Computed values

Task: estimate the GGA-PBE result for orthorhombic Ag₅AsS₄ (Cmc2₁, #36).
Answer: magnetization M 0.00 Bohr magnetons per atom

Task: estimate the r2SCAN+U+rVV10 result for cubic FeCs₂Cl₆ (Fm3̄m, #225).
Answer: formation enthalpy -1.53 eV per atom

Task: estimate the HSE result for tetragonal sodium yttrium oxide (NaYO₂) (I4₁/amd, #141).
Answer: computed bandgap energy 5.96 eV

Task: estimate the GGA-PBE result for hexagonal bismuth tellurochloride (BiTeCl) (P6₃mc, #186).
Answer: magnetization M 0.00 Bohr magnetons per atom